With hybrid DFT (HSE06), we obtain for the AlIn3O6(11-20) surface (P-6m2, #187) (t_film = 6.8 Å) a theoretical direct gap Eg,dir of 2.656 eV.